Calculated properties

Formula	Space group	System	Theory	Remark	Result
hexagonal Mg$_3$Au	P6$_3$cm	r2SCAN structure	r2SCAN + SOC	-	resistivity–mean free path product for transport along a, constant-λ approximation 16.4 ×10⁻¹⁶ Ω m²; product of bulk resistivity and electron mean free path for current along c, with constant mean free path 21.8 ×10⁻¹⁶ Ω m²; ρ$_{0λ}$ from the directionally averaged conductivity in the constant-mean-free-path approximation 17.9 ×10⁻¹⁶ Ω m²
hexagonal CaNi$_4$B	P6/mmm	r2SCAN structure	DFT-PBEsol	-	resistivity–mean free path product for transport along a, constant-λ approximation 17.0 ×10⁻¹⁶ Ω m²; product of bulk resistivity and electron mean free path for current along c, with constant mean free path 17.4 ×10⁻¹⁶ Ω m²; ρ$_{0λ}$ from the directionally averaged conductivity in the constant-mean-free-path approximation 17.1 ×10⁻¹⁶ Ω m²
orthorhombic TaSn$_2$	Fddd	r2SCAN structure, axes a < b < c	r2SCAN + SOC	-	resistivity–mean free path product for transport along a, constant-λ approximation 20.4 ×10⁻¹⁶ Ω m²; ρλ along the b axis at constant λ 16.7 ×10⁻¹⁶ Ω m²; product of bulk resistivity and electron mean free path for current along c, with constant mean free path 25.0 ×10⁻¹⁶ Ω m²; ρ$_{0λ}$ from the directionally averaged conductivity in the constant-mean-free-path approximation 20.2 ×10⁻¹⁶ Ω m²
cubic AgCd	Pm$\bar{3}$m	-	TASK	not checked against measurements; the lattice has imaginary phonons at 295 K in one or more functionals	ρλ at constant λ 9.03 ×10⁻¹⁶ Ω m²
orthorhombic Rb$_2$Au$_3$Tl	Pmma	r2SCAN structure, axes a < b < c	DFT-PBEsol	-	resistivity–mean free path product for transport along a, constant-λ approximation 60.3 ×10⁻¹⁶ Ω m²; ρλ along the b axis at constant λ 115 ×10⁻¹⁶ Ω m²; product of bulk resistivity and electron mean free path for current along c, with constant mean free path 109 ×10⁻¹⁶ Ω m²; ρ$_{0λ}$ from the directionally averaged conductivity in the constant-mean-free-path approximation 87.2 ×10⁻¹⁶ Ω m²
hexagonal Zr$_5$CuSb$_3$	P6$_3$/mcm	r2SCAN structure	LAK	-	resistivity–mean free path product for transport along a, constant-λ approximation 39.9 ×10⁻¹⁶ Ω m²; product of bulk resistivity and electron mean free path for current along c, with constant mean free path 12.9 ×10⁻¹⁶ Ω m²; ρ$_{0λ}$ from the directionally averaged conductivity in the constant-mean-free-path approximation 23.5 ×10⁻¹⁶ Ω m²
rhombohedral Ta$_6$Zn$_7$	R$\bar{3}$m	r2SCAN structure	LAK	-	resistivity–mean free path product for transport along a, constant-λ approximation 39.2 ×10⁻¹⁶ Ω m²; product of bulk resistivity and electron mean free path for current along c, with constant mean free path 21.4 ×10⁻¹⁶ Ω m²; ρ$_{0λ}$ from the directionally averaged conductivity in the constant-mean-free-path approximation 30.7 ×10⁻¹⁶ Ω m²
cubic NiP$_3$	Im$\bar{3}$	r2SCAN structure	DFT-r2SCAN	-	ρλ at constant λ 21.2 ×10⁻¹⁶ Ω m²
La2Ni2I	P-6m2	r2SCAN structure	r2SCAN + SOC	without dispersion, so weakly bound layers or chains may lie too far apart	resistivity–mean free path product for transport along a, constant-λ approximation 18.3 ×10⁻¹⁶ Ω m²; product of bulk resistivity and electron mean free path for current along c, with constant mean free path 58.7 ×10⁻¹⁶ Ω m²; ρ$_{0λ}$ from the directionally averaged conductivity in the constant-mean-free-path approximation 23.7 ×10⁻¹⁶ Ω m²
hexagonal Lu$_5$Sn$_3$	P6$_3$/mcm	r2SCAN structure	LAK	-	resistivity–mean free path product for transport along a, constant-λ approximation 41.1 ×10⁻¹⁶ Ω m²; product of bulk resistivity and electron mean free path for current along c, with constant mean free path 32.2 ×10⁻¹⁶ Ω m²; ρ$_{0λ}$ from the directionally averaged conductivity in the constant-mean-free-path approximation 37.6 ×10⁻¹⁶ Ω m²
CaF2-type PtGa$_2$	-	-	LAK	not checked against measurements	ρλ at constant λ 8.17 ×10⁻¹⁶ Ω m²
orthorhombic NbRh	Pmma	r2SCAN structure, axes b < c < a	DFT-HSE06	-	resistivity–mean free path product for transport along a, constant-λ approximation 12.6 ×10⁻¹⁶ Ω m²; ρλ along the b axis at constant λ 6.73 ×10⁻¹⁶ Ω m²; product of bulk resistivity and electron mean free path for current along c, with constant mean free path 7.84 ×10⁻¹⁶ Ω m²; ρ$_{0λ}$ from the directionally averaged conductivity in the constant-mean-free-path approximation 8.43 ×10⁻¹⁶ Ω m²
tetragonal Bi$_2$PdO$_4$	I4cm	r2SCAN structure	r2SCAN + SOC	it has a gap, or nearly one, in some functional, so may be no metal	resistivity–mean free path product for transport along a, constant-λ approximation 77.5 ×10⁻¹⁶ Ω m²; product of bulk resistivity and electron mean free path for current along c, with constant mean free path 63.3 ×10⁻¹⁶ Ω m²; ρ$_{0λ}$ from the directionally averaged conductivity in the constant-mean-free-path approximation 72.1 ×10⁻¹⁶ Ω m²
antiperovskite La$_3$AlN	Pm$\bar{3}$m	r2SCAN structure	r2SCAN + SOC	without dispersion, so weakly bound layers or chains may lie too far apart	ρλ at constant λ 22.9 ×10⁻¹⁶ Ω m²
HP-LaPdSn	-	r2SCAN structure	DFT-PBEsol	-	resistivity–mean free path product for transport along a, constant-λ approximation 69.1 ×10⁻¹⁶ Ω m²; product of bulk resistivity and electron mean free path for current along c, with constant mean free path 25.1 ×10⁻¹⁶ Ω m²; ρ$_{0λ}$ from the directionally averaged conductivity in the constant-mean-free-path approximation 43.7 ×10⁻¹⁶ Ω m²
hexagonal Os	P6$_3$/mmc	-	TASK	not checked against measurements	resistivity–mean free path product for transport along a, constant-λ approximation 6.44 ×10⁻¹⁶ Ω m²; product of bulk resistivity and electron mean free path for current along c, with constant mean free path 4.33 ×10⁻¹⁶ Ω m²; direction-averaged ρ₀λ product (constant mean free path approximation) 5.54 ×10⁻¹⁶ Ω m²